DFT results

| Crystal | Space group | observed | Method | Remark | Energy of formation [eV/atom] |
|---|---|---|---|---|---|
| SiO2 | #141 | SiO2 (α): formation enthalpy -910.7 kJ/mol (single crystal, 298.15 K, calorimetry) | PBE+D3(BJ) | doubtful: it includes the strain energy of another functional's geometry | -2.7 |